{"compound": "Sc2GaSiSe4", "space_group": "P-3m1", "method": "hybrid DFT (HSE06)", "theoretical minimum direct band gap [eV]": 1.88, "theoretical band gap with SOC [eV]": 1.23, "density ρ [g cm⁻³]": 4.05, "E_compound − E_competing phases [meV/atom]": 41}
{"compound": "TaBa2Cs3O6", "space_group": "C2/m", "method": "r2SCAN+rVV10", "net magnetization [Bohr magnetons per atom]": 0.00}
{"compound": "Cu24Al7Te", "space_group": "Pm-3m", "method": "DFT (r2SCAN)", "bulk modulus B_0 [GPa]": 144}
{"compound": "HgW3V", "space_group": "P4/nmm", "method": "DFT (r2SCAN)", "net magnetization [Bohr magnetons per atom]": 0.34}
{"compound": "Ga2CuSr2As3", "space_group": "P-6m2", "method": "r2SCAN+rVV10", "formation enthalpy [eV/atom]": -0.83}
{"compound": "InSbTe3", "space_group": "P321", "method": "r2SCAN+rVV10", "net magnetization [Bohr magnetons per atom]": 0.00}
{"compound": "NiZr3", "space_group": "I-42m", "method": "DFT (r2SCAN)", "bulk modulus B_0 [GPa]": 109}
{"compound": "Na2KGe3S6", "space_group": "P-1", "method": "HSEsol", "volume [Å³ per atom]": 25.9}
{"compound": "LaSiBO5", "space_group": "P31", "method": "DFT (r2SCAN)", "formation enthalpy [eV/atom]": -3.25}
{"compound": "TaSn2Ba3KO10", "space_group": "P4/nmm", "method": "DFT (r2SCAN)", "theoretical energy band gap [eV]": 2.58}
{"compound": "BaB4N5H", "space_group": "P21/c", "method": "DFT (r2SCAN)", "bulk modulus B_0 [GPa]": 50}
{"compound": "LiBi3O3SICl", "space_group": "P21/m", "system": "(100) surface", "method": "r2SCAN+rVV10", "surface energy per unit area [J/m²]": 0.56}
{"compound": "La2GeS", "space_group": "R-3m", "method": "DFT (r2SCAN)", "density ρ [g cm⁻³]": 5.55, "E_compound − E_competing phases [meV/atom]": 35, "cohesive energy (E_coh) [eV/atom]": 5.39, "DOS at the Fermi level [per eV per atom]": 0.21}
{"compound": "Ba8SiO6", "space_group": "I4/mmm", "method": "DFT (r2SCAN)", "density ρ [g cm⁻³]": 5.41, "E_compound − E_competing phases [meV/atom]": 33, "cohesive energy (E_coh) [eV/atom]": 4.81}
{"compound": "RhHg7Mg8Se8S8", "space_group": "R3m", "method": "r2SCAN+rVV10", "max. atomic moment [Bohr magnetons]": 1.54, "saturation magnetization [T]": 0.00, "energy of the lowest non-ferromagnetic order relative to the ferromagnetic state [meV per magnetic atom]": -60}
{"compound": "KNi16Be12HgSe4", "space_group": "P4/mmm", "method": "DFT (r2SCAN)", "theoretical energy band gap [eV]": 0.00}